| Formula | Space group | Theory | Remark | Structural energy difference relative to the Fm$\bar{3}$m form [meV per atom] |
|---|---|---|---|---|
| Ba2AuAs | R-3m | SCAN+rVV10 | - | 70.27 |
| VW$_3$ | Immm, no. 71 | HSE06 | doubtful: it includes the strain energy of another functional's geometry | 6.24 |
| Au2Si | Cmc21 | optB88-vdW | doubtful: it includes the strain energy of another functional's geometry | 14.32 |
| Cu$_3$Al | P6$_3$/mmc, no. 194 | LDA (VWN) | doubtful: it includes the strain energy of another functional's geometry | -23.42 |